Simulation summary

Q: What does r2SCAN with spin-orbit coupling give for monoclinic K2TlBiCl6 (Pc)?
A: The valence-band-edge spin splitting calculated with r²SCAN is 9 meV, the Rashba parameter at the VBM (r2SCAN) is 0.07 eV Å, the r²SCAN VB-edge uniaxial spin fraction is 99 %, the r2SCAN overall share of valence-band-edge spins along a single axis is 99 % and the r²SCAN spin-splitting energy ΔE at the CBM is 22 meV.

Task: estimate the r2SCAN with spin-orbit coupling result for KMgBi (P4/nmm).
Answer: valence-band-edge spin splitting calculated with r²SCAN 0.000 meV, Rashba parameter at the VBM (r2SCAN) 0.00 eV Å, r²SCAN spin-splitting energy ΔE at the CBM 0.000 meV, Rashba coupling strength αR at the bottom of the conduction band in r2SCAN 0.00 eV Å and valley splitting energy at the top of the valence band with the r2SCAN meta-GGA 0.000 meV

Task: estimate the r2SCAN with spin-orbit coupling result for KSnSb (P63mc).
Answer: valence-band-edge spin splitting calculated with r²SCAN 118 meV, Rashba parameter at the VBM (r2SCAN) 1.69 eV Å, r²SCAN VB-edge uniaxial spin fraction 50 %, r²SCAN spin-splitting energy ΔE at the CBM 17 meV and Rashba coupling strength αR at the bottom of the conduction band in r2SCAN 0.91 eV Å

Task: estimate the r2SCAN with spin-orbit coupling result for trigonal LuAgSe2 (P-3m1).
Answer: valence-band-edge spin splitting calculated with r²SCAN 0.000 meV, Rashba parameter at the VBM (r2SCAN) 0.00 eV Å, r²SCAN spin-splitting energy ΔE at the CBM 0.000 meV, Rashba coupling strength αR at the bottom of the conduction band in r2SCAN 0.00 eV Å and valley splitting energy at the top of the valence band with the r2SCAN meta-GGA 0.000 meV